Crystal	Space group	System	Method	Remark	Result
a-SiO2 terminated by OH at an areal density of 4.1 nm⁻²	-	band of the bend of CH bonded to two C (mixed with the C-C stretch of CH bonded to two C; the highest in wavenumber of 6 such; one mode per cell) at the reacting site after the step O-H* + SiPh(OMe)3 → O-SiPh(OMe)2* + MeOH, 1.5 nm² surface cell	PBEsol	such values missed their lab check in r2SCAN+rVV10; one small patch, and a learned potential made the glass; the product may have lower forms	ν̃_harm 1464 1/cm
β-Si3N4(0001) with NH2 and NH coverages of 6.0 and 6.0 nm⁻²	-	band of the symmetric N-H stretch of weakly hydrogen-bonded NH2 bonded to Si (the higher in wavenumber of 2 such; 3 modes per cell) at the reacting site after the step N-H* + MoCl5 → N-MoCl4* + HCl, 1.5 nm² surface cell	r2SCAN+rVV10	such values missed their lab check in r2SCAN+rVV10; the product may have lower forms	intensity-weighted mean harmonic frequency 3513 1/cm; harmonic band position after H → D exchange 2542 1/cm
m-HfO2	-	complex of hafnium-site strontium and oxygen-site carbon (Sr_Hf–C_O), charge -1, at a 3-fold site of O, C1 symmetry, local vibrational mode: the only one, mainly a stretch of O-C	RPBE at r2SCAN's lattice	its lab check passed, but had no case like this	ν_harm 871 1/cm
Si(110) surface with all other sites capped by H	-	band of the Si-H stretch of SiH bonded to three Si (one mode per cell) at the reacting site before the step SiH3CH3(g) → SiH2CH3* + H* (at two bonded surface atoms (bare Si and bare Si)), 1.3 nm² surface cell	PBEsol	-	ν̃_harm 2091 1/cm
wurtzite ZnO	P63mc	C on O's site, charge 0, Cs symmetry, local vibrational mode: the only one	HSE06 at r2SCAN's lattice	its lab check passed, but had no case like this; may lie within the host's longitudinal optical band	harmonic frequency calculated in the 72-atom host supercell with one k-point 589 1/cm